Ba2CdIrO6 in Fm-3m / r²SCAN / EFG Vzz (Ba) 0.36 ×10²¹ V/m² / EFG asymmetry parameter η at the Ba site 0.00 / Ba quadrupolar coupling constant CQ (absolute value) 2.03 MHz / position of the highest-frequency peak in the barium NQR spectrum 1.01 MHz / EFG Vzz (Cd) -0.06 ×10²¹ V/m² / EFG asymmetry parameter η at the Cd site 0.00
Ac2MgO6Zr in P2_1/c / r²SCAN / EFG Vzz (Zr) -1.38 ×10²¹ V/m² / EFG asymmetry parameter η at the Zr site 0.89 / Zr quadrupolar coupling constant CQ (absolute value) 5.89 MHz / position of the highest-frequency peak in the zirconium NQR spectrum 1.58 MHz
BSe5Ta4 in C2/m / r²SCAN / EFG Vzz (B) -0.46 ×10²¹ V/m² / EFG asymmetry parameter η at the B site 0.28 / B quadrupolar coupling constant CQ (absolute value) 0.447 MHz / position of the highest-frequency peak in the boron NQR spectrum 0.226 MHz
Ra2AcOsO6 in Fm-3m / r²SCAN / EFG Vzz (Ra) 0.45 ×10²¹ V/m² / EFG asymmetry parameter η at the Ra site 0.00 / EFG Vzz (Ac) -0.51 ×10²¹ V/m² / EFG asymmetry parameter η at the Ac site 0.00 / EFG Vzz (Os) 0.00 ×10²¹ V/m² / EFG Vzz (O) 4.04 ×10²¹ V/m²
As2Pd7Sb in I4/mmm / r²SCAN / EFG Vzz (Sb) 1.41 ×10²¹ V/m² / EFG asymmetry parameter η at the Sb site 0.00 / Sb quadrupolar coupling constant CQ (absolute value) 18.5 MHz / position of the highest-frequency peak in the antimony NQR spectrum 5.56 MHz / EFG Vzz (As) 1.65 ×10²¹ V/m² / EFG asymmetry parameter η at the As site 0.00
ScInSn in P21/c / r²SCAN / EFG Vzz (Sc) -1.46 ×10²¹ V/m² / EFG asymmetry parameter η at the Sc site 0.14 / Sc quadrupolar coupling constant CQ (absolute value) 7.78 MHz / position of the highest-frequency peak in the scandium NQR spectrum 1.66 MHz / EFG Vzz (In) 14.1 ×10²¹ V/m² / EFG asymmetry parameter η at the In site 0.88
Hf2ZnSb in P21/m / r²SCAN / EFG Vzz (Zn) -4.08 ×10²¹ V/m² / EFG asymmetry parameter η at the Zn site 0.16 / Zn quadrupolar coupling constant CQ (absolute value) 12.0 MHz / position of the highest-frequency peak in the zinc NQR spectrum 3.59 MHz / EFG Vzz (Sb) -4.73 ×10²¹ V/m² / EFG asymmetry parameter η at the Sb site 0.85
Bi4CuLa2 in P-4m2 / r2SCAN+rVV10 / EFG Vzz (La) -1.22 ×10²¹ V/m² / EFG asymmetry parameter η at the La site 0.34 / La quadrupolar coupling constant CQ (absolute value) 6.09 MHz / position of the highest-frequency peak in the lanthanum NQR spectrum 1.29 MHz / EFG Vzz (Cu) 0.99 ×10²¹ V/m² / EFG asymmetry parameter η at the Cu site 0.00
Br2Cs5H3 in C2/m / r2SCAN+rVV10 / EFG Vzz (Br) -0.32 ×10²¹ V/m² / EFG asymmetry parameter η at the Br site 0.98 / Br quadrupolar coupling constant CQ (absolute value) 2.41 MHz / position of the highest-frequency peak in the bromine NQR spectrum 1.39 MHz
NaFeCmWO6 in P2_1 / r2SCAN+U / EFG Vzz (W) -11.9 ×10²¹ V/m² / EFG asymmetry parameter η at the W site 0.29
CaO6Ta2 in Fm-3m / r²SCAN / EFG Vzz (Ca) 0.00 ×10²¹ V/m² / EFG Vzz (Ta) 0.00 ×10²¹ V/m² / EFG Vzz (O) -3.43 ×10²¹ V/m² / EFG asymmetry parameter η at the O site 0.33 / O quadrupolar coupling constant CQ (absolute value) 2.12 MHz / position of the highest-frequency peak in the oxygen NQR spectrum 0.624 MHz
SrCaPCl in P3m1 / r2SCAN+rVV10 / EFG Vzz (Sr) 1.79 ×10²¹ V/m² / EFG asymmetry parameter η at the Sr site 0.00 / Sr quadrupolar coupling constant CQ (absolute value) 13.2 MHz / position of the highest-frequency peak in the strontium NQR spectrum 2.20 MHz / EFG Vzz (Ca) 0.96 ×10²¹ V/m² / EFG asymmetry parameter η at the Ca site 0.00
Rh2TiAl in I4/mmm / r²SCAN / EFG Vzz (Rh) 1.21 ×10²¹ V/m² / EFG asymmetry parameter η at the Rh site 0.00 / EFG Vzz (Ti) -0.13 ×10²¹ V/m² / EFG asymmetry parameter η at the Ti site 0.00 / Ti quadrupolar coupling constant CQ (absolute value) 0.752 MHz / position of the highest-frequency peak in the titanium NQR spectrum 0.161 MHz
BiInRb2Te4 in I-42m / r2SCAN+rVV10 / EFG Vzz (Te) -37.1 ×10²¹ V/m² / EFG asymmetry parameter η at the Te site 0.10
Cl6HgRbSc in P-31c / r2SCAN+rVV10 / EFG Vzz (Rb) -1.55 ×10²¹ V/m² / EFG asymmetry parameter η at the Rb site 0.00 / Rb quadrupolar coupling constant CQ (absolute value) 5.02 MHz / position of the highest-frequency peak in the rubidium NQR spectrum 2.51 MHz / EFG Vzz (Sc) -0.42 ×10²¹ V/m² / EFG asymmetry parameter η at the Sc site 0.00
In2Pd3Ti in Cmmm / r²SCAN / EFG Vzz (Ti) -1.02 ×10²¹ V/m² / EFG asymmetry parameter η at the Ti site 0.97 / Ti quadrupolar coupling constant CQ (absolute value) 6.09 MHz / position of the highest-frequency peak in the titanium NQR spectrum 1.17 MHz
C14H10CdO6 in P2/c / r2SCAN+rVV10 / EFG Vzz (Cd) -9.31 ×10²¹ V/m² / EFG asymmetry parameter η at the Cd site 0.17
KO8Se2Y in C2/m / r²SCAN / EFG Vzz (K) -1.47 ×10²¹ V/m² / EFG asymmetry parameter η at the K site 0.24 / K quadrupolar coupling constant CQ (absolute value) 2.15 MHz / position of the highest-frequency peak in the potassium NQR spectrum 1.08 MHz / EFG Vzz (Y) -3.46 ×10²¹ V/m² / EFG asymmetry parameter η at the Y site 0.18
AlAuBr5 in C2/c / r2SCAN+rVV10 / EFG Vzz (Al) 2.63 ×10²¹ V/m² / EFG asymmetry parameter η at the Al site 0.86 / Al quadrupolar coupling constant CQ (absolute value) 9.32 MHz / position of the highest-frequency peak in the aluminum NQR spectrum 2.52 MHz
IrNi in P4/mmm / r²SCAN / EFG Vzz (Ni) 0.68 ×10²¹ V/m² / EFG asymmetry parameter η at the Ni site 0.00 / Ni quadrupolar coupling constant CQ (absolute value) 2.67 MHz / position of the highest-frequency peak in the nickel NQR spectrum 1.34 MHz
FeGa3Sr2 in P6_3/mmc / r²SCAN / EFG Vzz (Ga) -6.98 ×10²¹ V/m² / EFG asymmetry parameter η at the Ga site 0.31 / Ga quadrupolar coupling constant CQ (absolute value) 28.8 MHz / position of the highest-frequency peak in the gallium NQR spectrum 14.6 MHz
SrIrPdSn2 in P4/nmm / r²SCAN / EFG Vzz (Sr) 1.76 ×10²¹ V/m² / EFG asymmetry parameter η at the Sr site 0.00 / Sr quadrupolar coupling constant CQ (absolute value) 12.9 MHz / position of the highest-frequency peak in the strontium NQR spectrum 2.16 MHz / EFG Vzz (Pd) 7.94 ×10²¹ V/m² / EFG asymmetry parameter η at the Pd site 0.00
LuScNi4 in F-43m / r²SCAN / EFG Vzz (Lu) 0.00 ×10²¹ V/m² / EFG Vzz (Sc) 0.00 ×10²¹ V/m² / EFG Vzz (Ni) -4.02 ×10²¹ V/m² / EFG asymmetry parameter η at the Ni site 0.00 / Ni quadrupolar coupling constant CQ (absolute value) 15.7 MHz / position of the highest-frequency peak in the nickel NQR spectrum 7.87 MHz
Pd9Sb2Ti in P4/mmm / r²SCAN / EFG Vzz (Ti) 0.48 ×10²¹ V/m² / EFG asymmetry parameter η at the Ti site 0.00 / Ti quadrupolar coupling constant CQ (absolute value) 2.87 MHz / position of the highest-frequency peak in the titanium NQR spectrum 0.616 MHz / EFG Vzz (Sb) 2.06 ×10²¹ V/m² / EFG asymmetry parameter η at the Sb site 0.00